At the PW91 level, ordered Mg0.75Zn0.25O [R-3m, rhombohedral] (remark: doubtful: it includes the strain energy of another functional's geometry) shows an energy relative to the P4/mmm structure of 2.43 meV/atom.